First-principles data

[Boltzmann equation in r2SCAN] chalcopyrite BeSnP₂: Wigner coherence term as a fraction of the total lattice thermal conductivity at room temperature (r2SCAN, Boltzmann transport) = 0.00 %, ratio of the largest to the smallest principal lattice thermal conductivity at room temperature calculated with r2SCAN = 1.12, κ_lat along the lowest-conductivity axis (T = 300 K, r²SCAN) = 33.02 W/(m K), mode-averaged phonon linewidth normalized by frequency at room temperature with the r2SCAN meta-GGA = 0.3 %, orientation-averaged phonon thermal conductivity at room temperature from r²SCAN Boltzmann transport calculations = 35.64 W/(m K)
[r2SCAN+U] K2MnV2O7 [P-421m]: modulus of elasticity in shear = 17 GPa, Young's modulus E = 44 GPa
[Boltzmann equation in r2SCAN] Nd₂O₂(CN₂) [P3̄m1, no. 164]: Wigner coherence term as a fraction of the total lattice thermal conductivity at room temperature (r2SCAN, Boltzmann transport) = 4.00 %, lattice thermal conductivity anisotropy ratio κ_max/κ_min at room temperature (BTE, r2SCAN) = 2.07, minimum over directions of the lattice thermal conductivity κl at room temperature from r2SCAN Boltzmann transport = 5.22 W/(m K), average relative linewidth ⟨Γ/ω⟩ at room temperature from the r2SCAN phonon Boltzmann equation = 2.70 %, orientation-averaged phonon thermal conductivity at room temperature from r²SCAN Boltzmann transport calculations = 8.95 W/(m K), r2SCAN orientationally averaged lattice thermal conductivity κ_lat for 20 nm grains at room temperature = 3.84 W/(m K)
[HSE06, on the structure from r2SCAN+rVV10, of the electrons alone, at long wavelengths] B₆As [R3̄m, no. 166]: n (HSE06) = 2.670, HSE06-calculated refractive-index anisotropy Δn = 0.032
[r²SCAN] CdSi₂O₅ [Pbam, no. 55]: optical dielectric constant calculated with r2SCAN = 3.45
[r²SCAN] BaLa2PdO5 [P4/mbm], (101) surface: ionisation energy = 3.8 eV
[r²SCAN] Sr₂PdO₃ (100) surface [C2/c, no. 15]: ionisation energy = 2.9 eV
[r2SCAN0, of the electrons alone, at long wavelengths] Ba₃Hf₂O₇ [I4/mmm, no. 139]: double refraction = 0.009, index of refraction (n) = 1.946
[r2SCAN+rVV10] CdI2-type VCl₂: volumetric mass density = 3.20 g/cm3, energy above the convex hull of competing phases = -191 meV atom⁻¹, cohesion energy = 4.29 eV per atom; vs observed: density 3.09 g/cm³ (hexagonal), cohesive energy 3.98 eV per atom (heats of formation)
[r²SCAN] Sr₃CaTi₄O₁₂ [C2, no. 5]: mean atomic volume = 12 A^3/atom
[r²SCAN] AgCuAl₂Te₄ [I4̄, no. 82]: mean atomic volume = 29 A^3/atom
[r2SCAN+rVV10] LiCaAs [Pnma, no. 62]: volumetric mass density = 3.34 g/cm3, energy above the convex hull of competing phases = -86 meV atom⁻¹, cohesion energy = 3.54 eV per atom
[r²SCAN] PrPd₂O₄ [I4₁/a, no. 88]: width of the energy window where the principal components of Re ε differ in sign = 0.29 eV, CIELAB chroma = 12, color coordinate L* = 53, redness (a*) = -3, b* = -12, minimum principal-axis plasma energy ħω_p,min = 0.56 eV
[r²SCAN] La₂PtZn [Fm3̄m, no. 225]: net magnetic moment μ = 0.0 μB/atom
[HSE06] BaZnF₄ [Cmc2₁, no. 36]: calculated energy gap = 7.1 eV
[r²SCAN] Pt₄Cu₃Ge (114) surface [I4/mmm, no. 139]: surface energy per unit area = 1.5 J/m2
[Boltzmann equation in r2SCAN, with In's mass set to 27] MgIn₁₀O₁₆ [R3m, no. 160], temperature: 300, mass of: In, mass: 27.0: average lattice thermal conductivity at room temperature (BTE, r2SCAN) with the atomic mass of one element changed = 9.92 W/(m K), maximum directional κL at room temperature from the r2SCAN phonon Boltzmann transport equation with one element's mass modified = 10.79 W/(m K), lattice thermal conductivity along the least conductive direction at room temperature (BTE, r2SCAN, one element's atomic mass modified) = 8.17 W/(m K), lattice thermal conductivity anisotropy κ_max/κ_min at room temperature with one element's mass changed (BTE, r2SCAN) = 1.32, orientationally averaged lattice thermal conductivity κl at room temperature with monoisotopic elements and mass substitution on one species (Peierls–Boltzmann equation, r2SCAN) = 9.94 W/(m K), average phonon linewidth-to-frequency ratio at room temperature from the r2SCAN Boltzmann transport equation with the mass of one element modified = 1.34 %
[r2SCAN+U] GdCrTeO₆ [P3̄1c, no. 163]: mean free path at which the normalized cumulative κph reaches 0.5 at room temperature in r²SCAN+U BTE calculations = 38.2 nm, four-phonon scattering fraction for heat-carrying modes at room temperature from the Boltzmann transport equation with r2SCAN+U = 3.9 %
[r²SCAN] Y₆TeO₁₂ [R3̄, no. 148]: heat of formation = -3.4 eV per atom
[r2SCAN+U] Cd₂Mn₃O₈ [C2/m, no. 12]: volumetric mass density = 5.86 g/cm3, energy above the convex hull of competing phases = -42 meV atom⁻¹
[Boltzmann equation in r2SCAN] SrLa₂O₄ [Fd3̄m, no. 227]: Wigner coherence term as a fraction of the total lattice thermal conductivity at room temperature (r2SCAN, Boltzmann transport) = 4.29 %, lattice thermal conductivity anisotropy ratio κ_max/κ_min at room temperature (BTE, r2SCAN) = 1.00, minimum over directions of the lattice thermal conductivity κl at room temperature from r2SCAN Boltzmann transport = 7.95 W/(m K), average relative linewidth ⟨Γ/ω⟩ at room temperature from the r2SCAN phonon Boltzmann equation = 2.62 %, orientation-averaged phonon thermal conductivity at room temperature from r²SCAN Boltzmann transport calculations = 7.95 W/(m K)
[r²SCAN] Sc₃PS₂ [Immm, no. 71]: resistivity ρ at 300 K = 19 micro-ohm cm
[r2SCANh] CuGaTeSe [Cc]: heat of formation = -0.5 eV per atom
[r2SCAN+U] NiSO4 [Cmcm], (112) surface: ionisation energy = 7.9 eV